Simulation summary

When [Hf(C₄H₆NO₄)(OH)₃(H₂O)₂] in water (distorted octahedral, singlet, ligand bound by 1 carboxyl O, protonated at amine N; ligand, in any protonation state: L-aspartate) is calculated with B3LYP-D4/C-PCM with no outer waters, the hafnium–carboxyl oxygen bond length is 2.172 Å, the Hf–O(hydroxide) bond distance is 2.006 Å, the shortest Hf–O(water) distance is 2.305 Å and the longest Hf–O(H2O) bond is 2.332 Å.